crystal	symmetry	system	theory	remark	result
half-Heusler TiPtGe	F-43m	Ir substituting for Ge, 1 in 8	r²SCAN+rVV10	doubtful	net spin moment of the cell 1 μB; largest spin moment on one atom 0.560 μB
Nb5S4 (101)	#87	6.2 Å film	HSE06	-	work function 3.69 eV
Ru3Ti2Sc	#123	neutral titanium-on-ruthenium antisite (TiRu) (next to 6 Ru, 4 Sc and 4 Ti), 54-atom cell	r²SCAN+SOC	-	density of states within about 0.4 eV of the Fermi level 0.439 states/eV per atom
Ga7MgSr2	#115	neutral gallium vacancy (VGa) (site 2 of 5), 30-atom cell, from the pure elements	r²SCAN	-	formation energy 0.80 eV